Calculated properties

Fe$_5$Li$_5$Si$_7$O$_{24}$ (space group P1) by r2SCAN+U => magnetization 0.10 T
Zn$_3$KCs$_4$F$_{12}$ (space group Im$\bar{3}$m) by DFT (r2SCAN) => interband ε$_2$ at 0.5 eV 1.0, interband ε$_2$ at 0.75 eV 0.29, interband ε$_2$ at 1 eV 0.48, interband ε$_2$ at 1.25 eV 0.23, interband ε$_2$ at 1.5 eV 0.07, interband ε$_2$ at 2 eV 0.25